DFT results

According to DFT (PBEsol), Al3GaAs4 (P-43m) has a polycrystalline shear wave velocity of 3.135 km s⁻¹ and a Debye temperature from elastic constants of 365.6 K.
At the PBE+D3(BJ) level, a neutral selenium vacancy (site 4 of 5) in HfTi4Se10 (P-3m1, trigonal) (45-atom host supercell) shows a mean outward relaxation of the nearest neighbours around the defect of 0.294 Å and a largest displacement of a host atom of 0.327 Å.
At the r2SCAN meta-GGA level, the MnReGe2 (001) surface (P21, monoclinic) (14.4 Å slab) (remark: doubtful) shows a work function Φ of 4.7 eV.
According to DFT-LDA, the Te8Se (100) surface (C2, monoclinic) (7.4 Å slab) has a conduction band minimum below the vacuum level of 4.3 eV.